* Sr2FeH6 (Fm-3m): r2SCAN+rVV10 calculated maximum bandgap in the neighbourhood of the Fermi energy 1.802 eV, calculated ε(lowest unoccupied) − ε(highest occupied) 1.802 eV
* rock-salt barium monoselenide (Fm-3m, no. 225): PET-OMat-S (machine-learned potential) compression modulus 35 GPa [experiment: bulk modulus 41.5 GPa]
* SrPb2BaHF7 (Amm2): PBEsol CBM effective mass 0.63 m_e
* half-Heusler TaFeSb, (110) surface, 10.4-Å-thick slab: r2SCAN surface energy 2.23 J m-2
* Hf2CoAuSn2 (R3m, no. 160): MACE-MPA-0 (machine-learned potential) volume 20.7 A^3/atom
* ordered Al4.5In1.5S7 (Pm, no. 6): PET-OMat-S (machine-learned potential) volume 20.5 A^3/atom
* Sc2LaAlO6 (R3, no. 146), Cd-for-Al substitution (Cd_Al), on 1 of 4 sublattice sites: SevenNet-0+D3(BJ) (machine-learned potential) substitution energy 5.31 eV
* α-quartz SiO2 (P3221), (0001) surface, 11.0 Å film: LDA (remark: doubtful: it includes the strain energy of another functional's geometry) surface energy 2.47 J m-2 [experiment: SiO2 (quartz, P3121): mean surface energy 0.78 J/m² (powder)]
* ordered Sb4Te1.5Se1.5 (C2/m, no. 12): PET-OMAD-S+D3(BJ) (machine-learned potential) Hill-averaged shear modulus GH 20.62 GPa, Young's modulus (Voigt–Reuss–Hill average) 54.18 GPa, highest Γ-point phonon frequency of the simulation cell 177.3 1/cm
* GaAlNAs (R3m): PBE volume 16.6 A^3/atom
* YAl2N3 (P-3m1, no. 164), neutral Al antisite on the Y site (Al_Y), supercell size: 24 atoms, reference: pure elements: PET-OMat-S (machine-learned potential) formation enthalpy 0.68 eV
* K2Na2H4SeS3 (Cm, no. 8): PBE CBM effective mass 0.36 m_e